formula  space group  functional  remark  result
Zn4P2IBr  I-4  DFT-PBEsol  -  lowest zone-center optical phonon frequency (negative if imaginary) 42.61 cm⁻¹; one-third of the trace of the high-frequency dielectric tensor 7.102; orientationally averaged refractive index in the long-wavelength limit 2.665; n_e − n_o 0.002
NbRu4Zn2Ge  P4/mmm  AM05  -  V/N 13.7 Å³/atom
Pt2P3N  P2_1  MS-PBEl  -  theoretical E_g 0.42 eV
Ta2W5  R-3m  PET-MAD-S 1.6 (machine-learned potential)  without LO-TO splitting  highest-frequency Γ mode without LO–TO splitting 171 cm⁻¹